DFT results

W18HgS35 (No. 156) / vdW-DF3-opt2 (remark: the magnetic order is undecided) / net magnetic moment: 0.0 μB/atom
SrBaC3 (No. 11) / r2SCAN+rVV10 / calculated band gap: 0.6 eV
PdNiGe (No. 189) / r²SCAN / shear modulus: 52 GPa / Young's modulus: 142 GPa
PtY16Si11 (No. 81) / r²SCAN / formation energy: -0.8 eV/atom
CuLi2I3 (No. 36) / r2SCAN+rVV10 / formation energy: -1.0 eV/atom
LuMn26Co27 (Pm-3m) / r²SCAN / volume: 12 Å³/atom
Ba2Pt (Pnma) / r²SCAN / net magnetic moment: 0.0 μB/atom
AlKSi4Te10 (No. 82) / r²SCAN / formation energy: -0.3 eV/atom
AgBa4Na3Te4F4 (No. 111), K atom occupying a Ba lattice site / the study of a defect (r2SCAN+rVV10, against HSE06's band edges) / defect's formation energy in mid-gap, under the growth that favours it: -0.20 eV
TiRu7O16 (Immm) / r²SCAN / formation energy: -1.4 eV/atom
Cu2Ni10Y5 (No. 44) / GGA-PBEsol / formation energy: -0.4 eV/atom
TcTiO4 (No. 113) / HSE / calculated band gap: 2.2 eV
Sm2O2(CO3) (C2/c) / HSE (remark: 4f levels left out) / calculated least direct gap: 5.81 eV
TcLa15O16Se4S8 (No. 6) / r²SCAN (remark: the magnetic order is undecided) / largest atomic moment: 2.22 μB / magnetisation: 0.05 T / lead of parallel spins over the best other order: -1 meV per magnetic atom
Ti9Si12Se2S (No. 119) / r²SCAN / density: 4.42 g/cm³ / energy above competing phases: 25 meV/atom / cohesive energy: 5.18 eV/atom / states at Fermi level: 0.30 per eV per atom
(001) AlNiHf surface (No. 74), without spin polarization / r²SCAN / work function: 3.8 eV